Computed values

Within PET-OMat-S (machine-learned potential), Sr2TiRuO6 (P4/mmm) (under 1.5 GPa) is found to have a volume of 12 Å³/atom.
YInN2 (P3m1) was studied in DFT (LDA), where its mean electron mass equals 0.12 m_e.
dipotassium manganese tetrafluoride (K2MnF4) (I4/mmm) ((001)-plane biaxial strain: +1%) was studied in PBE+U, where its largest spin moment on one atom equals 4.614 μB. In the lab, unstrained K2MnF4 (K2NiF4 type, I4/mmm) shows an ordered moment of 4.54 μB (single crystal, for Mn, 4.2 K, neutron scattering).
C15 ScNi2 ((001)-plane biaxial strain: +1%) was studied in DFT-r2SCAN, where its density of states within about 0.2 eV of the Fermi level equals 0.697 states/eV per atom, its energy relative to the unstrained cell equals 1.664 meV/atom and its mean in-plane stress, positive in tension equals 1.963 GPa.
Ba2PbHf3O9 (P4/mmm) ((110)-plane biaxial strain: +0.75%) was studied in PET-OMat-S (machine-learned potential), where its energy relative to the unstrained cell equals 1.635 meV/atom and its mean in-plane stress, positive in tension equals 2.327 GPa.
A 2D slab of W3S4Se2 (+1.2% in-plane biaxial strain) was studied in GFN1-xTB (tight binding), where its mean electron mass equals 0.40 m_e.
Within DFT-PBEsol, La2PbSnS6 (P2_1/c) (under uniaxial strain of -2.4% in the [100] direction) is found to have a density of states within about 0.4 eV of the Fermi level of 0.217 states/eV per atom, an energy relative to the unstrained cell of 2.119 meV/atom and a uniaxial stress, positive in tension of -1.126 GPa.
Within PBEsol+D3, ordered Ba0.5Sr0.5O2 (I422) is found to have a mean electron mass of 0.58 m_e.
A 2D slab of BiScSeTe2 (uniaxial Δa/a0 = +1.2%, with a the shortest lattice vector) was studied in DFT-PBE, where its ionization energy equals 5.4 eV.
ordered PbZr0.5Ti0.5O3 (P4/mmm) was studied in rSCAN (remark: doubtful), where its mean electron mass equals 0.85 m_e.
Within DFT-PBEsol, LaBCO (Ba2LaCu3O7) (Pmmm) ((001)-plane biaxial strain: +1%) is found to have a mean in-plane stress, positive in tension of 2.552 GPa.
Within PET-OMAD-S (machine-learned potential), PtCoNi2Si4 (Pm) (under uniaxial strain of -1.6% in the [010] direction) is found to have an energy relative to the unstrained cell of 0.700 meV/atom and a uniaxial stress, positive in tension of -1.097 GPa.
Within SevenNet-l3i5+D3(BJ) (machine-learned potential), In3AlN4 (P3m1) is found to have an elastic constant C44 of 48.83 GPa.
ordered Ba0.5Ca0.5TiO3 (Imm2) ((001)-plane biaxial strain: +1%) was studied in DFT-PBEsol, where its longest distance from O to its first shell of neighbours equals 1.991 Å and its strain normal to the (001) plane equals -0.680 %.
Li2NbSe2 (P-4m2) (P-4m2 order with 67% unlike pairs) was studied in DFT-PBEsol, where its volume equals 21 Å³/atom.
Within non-SCC DFTB (tight binding), stishovite (silicon(IV) oxide) (under uniaxial strain of +2.4% in the [110] direction) is found to have an energy relative to the unstrained cell of 7.910 meV/atom and a uniaxial stress, positive in tension of 13.68 GPa.
Within GLLB-SC, Ga2B3N3P2 (Cm) (under 5 GPa) is found to have a mean electron mass of 0.44 m_e.
Within PBE+D3, ordered InP0.5Sb0.5 (P-4m2) (P-4m2 configuration, 33% heteroatomic pairs) (remark: doubtful: it includes the strain energy of another functional's geometry) is found to have an energy of formation of -0.1 eV/atom.
Within DFT-PBEsol, SmNi2Si3 (P6/mmm) is found to have a density of 6.875 g/cm³, a mean distance to the nearest neighbour of 2.483 Å, a lattice constant a of 5.111 Å, a lattice constant c of 3.759 Å and a mean distance from the Sm site to its 18 nearest neighbours of 3.098 Å.
Within DFT-r2SCAN, In2GaAlP4 (Cm) is found to have a mean distance from the P site to its 4 nearest neighbours of 2.459 Å.
ordered Ge0.5Si0.5O2 (Cmmm) ((001)-plane biaxial strain: +3%) was studied in GW (G₀W₀@PBEsol), where its computed smallest direct gap equals 5.131 eV.
Within MACE-MPA-0 (machine-learned potential), sodium indate (NaInO2) (R-3m) (under uniaxial strain of -2% in the [11-20] direction) is found to have a volume of 13 Å³/atom.
A 2D slab of SnCdSSe (same cell size and shape as SnGeSSe) was studied in AM05 (remark: doubtful), where its work function equals 3.7 eV.
arsenous iodide (AsI3) (R-3) (under 2 GPa) was studied in DFT (LDA), where its hole mass (harmonic mean over directions) equals 0.646 m_e.